Within HSE, a substitutional bismuth dopant complexed with a substitutional carbon dopant in c-Si (charge 0, spin 1/2, about C3v symmetry, nucleus: Bi with 1 C at 2.60 Å and 3 Si at 2.65 Å, part of the defect, 2.6 Å from the atom with the most spin) (remark: the isotropic part lacks core polarization) is found to have a Fermi contact hyperfine coupling of ²⁰⁹Bi of 7239 MHz and an anisotropic ²⁰⁹Bi hyperfine constant b (A∥ = a + 2b) of 26.8 MHz.
Within r2SCAN on HSE06 geometries, bismuth replacing yttrium in C-type Y2O3 (charge -3, spin 1/2, on the Y site with 6 O at a mean 2.28 Å, about C1 symmetry, nucleus: Bi with 2 O at 2.36 to 2.41 Å, part of the defect and with the most spin) (remark: this charge is never the stable one; the isotropic part lacks core polarization) is found to have a Fermi contact hyperfine coupling of ²⁰⁹Bi of -1575 MHz and an anisotropic ²⁰⁹Bi hyperfine constant b (A∥ = a + 2b) of 625 MHz.